DFT results

* Bi2Ge2Se7 [C2/m]: MACE-MPA-0 (machine-learned potential) cell volume per atom 31.5 Å³ per atom
* Sb4SeTe5 [Imm2]: GGA-PBEsol cell volume per atom 29.7 Å³ per atom